Calculated properties

Calculations on an O atom (bonded to 1 In and 3 Zn; to 1 In and 2 Zn without the defect; 3.84 Å from the defect) at interstitial H (charge +1; as a hydroxyl; nearest metals Zn at 2.4 Å, Zn at 2.4 Å, In at 2.6 Å, Ga at 2.7 Å and In at 2.9 Å) in amorphous In-Ga-Zn oxide (In:Ga:Zn = 5:1:6) with r2SCAN (remark: such values missed their lab check; a learned potential made the glass) yield an oxygen-17 quadrupolar coupling C_Q of 1.76 MHz and an asymmetry ηQ of the quadrupole coupling tensor of 0.68.
Calculations on an added Bi atom in a-ZrB2 (starting positions at the largest voids, after relaxation, mean over sites) with RPBE on r²SCAN geometries (remark: the same calculation in r2SCAN missed its lab check; a learned potential made the glass; some hops end in hardly any well; single hops understate the barrier to diffusion) yield a lowest barrier for a single hop of 3.20 eV and an E_sol at the saddle point of the easiest hop, referenced to bulk Bi of 6.26 eV.
Calculations on an O atom (bonded to 3 Al at 1.83 to 1.91 Å; 4.1 Å into the amorphous Al2O3 from the electrode's outer plane) in a stack of amorphous Al2O3 layer contacted on both sides by Pt(111) with LAK ΔSCF on r²SCAN geometries (remark: atoms' shifts narrowly missed their lab check; one small model of the interface; the shift's zero is unsure by a few tenths of an eV) yield a ΔEB(O 1s) relative to the a-Al2O3 average taken 3–5.5 Å from the metal electrode of -0.72 eV.
Calculations on the etch step (*Ge)(*Si)(*SiCl)GeCl + Cl2(g) → (*Ge)(*Si)GeCl2 + *SiCl2 (Cl2 breaking the Ge-Si dimer bond) on Si0.5Ge0.5(100)-(2×1), with one Cl on each dimer atom (at the Ge that starts bonded to Cl at 2.16, Si at 2.41, Si at 2.47 and Ge at 2.44 Å, whose 2.47 Å bond breaks, 1.22 nm² cell) with r²SCAN+rVV10 (remark: its k-points omit Γ, so the gap may be too wide; one random arrangement of the alloy) yield an E_HOMO (slab, before reaction, vs. vacuum) of -6.30 eV and a slab LUMO energy vs. vacuum before the reaction step of -4.82 eV.
Calculations on a substitutional Tc impurity at the Al site (Tc_Al) in corundum (aluminum(III) oxide) (charge +2, spin 1, about C1 symmetry, nucleus: O with 3 Al at 1.88 to 2.04 Å and 1 Tc at 1.93 Å, 1.93 Å from the atom with the most spin) with DD-PBE0 on HSE06 geometries yield an isotropic hyperfine interaction with the oxygen-17 nucleus of -4.35 MHz, a ¹⁷O anisotropic hfi parameter (A∥ − a)/2 of 5.39 MHz, a ¹⁷O quadrupolar coupling constant CQ of -3.12 MHz and a local spin population from Voronoi analysis of 0.121 electrons.
Calculations on H2 adsorbed on GaN(0001) with OH on 3/4 of the top Ga atoms and H2O on the remaining 1/4 (0.95 intact molecules per nm²) with r²SCAN+rVV10 (remark: the slab has an unscreened polarization field; the surface is metastable, as it has a lower form) yield a shortest non-bonded adsorbate H to surface H distance of 2.20 Å and a largest Δd(H-H) on adsorption of 0.005 Å.
With r²SCAN+rVV10, we obtain for the band of the bend of OH bonded to Hf and In (one mode per cell) at the reacting site after the step Hf-O-H* + InMe3 → Hf-O-InMe2* + CH4 (earlier: HfCl4 binds at O-H and loses Cl as HCl, then H2O replaces the grafted group's Cl with OH, releasing HCl (three times)) on OH-terminated α-cristobalite SiO2(101) with 4.9 single Si-OH groups per nm² (1.6 nm² supercell) (remark: such values missed their lab check in r2SCAN+rVV10; the product may have lower forms) a harmonic frequency ω of 644 cm⁻¹ and an ω_harm (D in place of H) of 478 cm⁻¹.
Calculations on subsurface B interstitial at the Si-terminated PtSi(011) surface (axes b < a < c, 1.3 B atoms/nm², most stable site up to 2.37 Å deep) with BEEF-vdW on rescaled rev-vdW-DF2 geometries (remark: the same calculation in rev-vdW-DF2 missed its lab check on pure metals; a host atom moved far off its site) yield an energy of absorption per B atom from BH3 gas with release of 3/2 H2 gas (negative if exothermic) of 0.94 eV.
Calculations on a substitutional Hf impurity at the Sb site (Hf_Sb) in stibnite diantimony trisulfide (Wyckoff 4c, CN = 5 (S), d_avg = 2.70 Å) with HSE06 (remark: this method missed its lab check) yield a highest stable charge q of 1 e and a lower limit of the stable charge states of -1 e.
With a mean-field microkinetic model on rev-vdW-DF2 (worse than guessing on published processes), we obtain for the MoOCl4/SiH4 thermal ALD process for MoSi2 on Si-terminated hexagonal MoSi2(10-11) (doses: 10 Pa for 2 s then 100 Pa for 10 s, with 5 s purges) (remark: this model missed its lab check; some by-products' volatility is assumed; whether it grows is reversed if a metal atom can join or leave the film with one halogen; saturation is unsure, as dense layers rebuild the surface; no growth of MoSi2, with solid SiO2 favoured; that may be false, as this functional puts deposition too far uphill; the amount may depend on the film's assumed reach) a net Mo loading per cycle at T = 100 °C of 0.00 atoms/nm² and a net Si loading per cycle at T = 100 °C of 0.00 atoms/nm².
With HSE06 on r²SCAN geometries, we obtain for an O atom (bonded to 3 In and 1 Zn; 3.96 Å from the defect) at interstitial H (charge +1; as a hydroxyl; nearest metals Ga at 2.7 Å, In at 2.7 Å, In at 2.8 Å, In at 2.9 Å and In at 3.0 Å) in a-InGaZnO (In:Ga:Zn = 4:1:1) (remark: such values missed their lab check; a learned potential made the glass; includes a lasting rearrangement of the glass) an oxygen-17 quadrupolar coupling C_Q of -4.18 MHz.
With PBEsol ΔSCF on r²SCAN+rVV10 geometries, we obtain for a surface Ti atom (bonded to 5 N, and to F of the adsorbate; 0.1 Å below the adsorbate-free surface's top heavy atom; one of 2 alike) beside intact adsorbed CH2F2 on pristine TiN(100) (adsorbed at a surface density of 0.86 × 10¹⁴ per cm²) (remark: its lab check passed, but had no case like this) a Ti 2p3/2 binding energy shift relative to the substrate peak of 0.06 eV.